{"formula": "uncovered (111) face of rhodium", "case": "surface Rh atom (bonded to 9 Rh, and to O of the adsorbate; 0.1 Å above the adsorbate-free surface's top heavy atom; one of 2 alike) beside the adsorbed product of the step OMe* → H2C=O* + H* (earlier: OMe is adsorbed alone), coverage 1.01 × 10¹⁴ cm⁻²", "xc": "r2SCAN+rVV10", "remark": "the product may have lower forms", "shortest Rh–Rh bond length [angstrom]": 2.64, "max. Rh-Rh bond distance [angstrom]": 2.74, "Rh(surface)-O(adsorbate) bond distance [angstrom]": 2.14}